## Mg2Zn8Se8TeS (C2)
DFT-PBEsol results
remark: doubtful: it relaxed to a cell whose proportions differ from the given one's by over 8%
alloy formation enthalpy from the Imm2 parent compounds MgZn₄Se₄Te and MgZn₄Se₄S: 0.772 meV atom⁻¹